crystal & space group & theory & average altermagnetic spin splitting (HSE06) [eV] \\
\hline
NiCrO4 & Cmcm & a test of r2SCAN+U's magnetic order (no splitting calculated) & 0.000 \\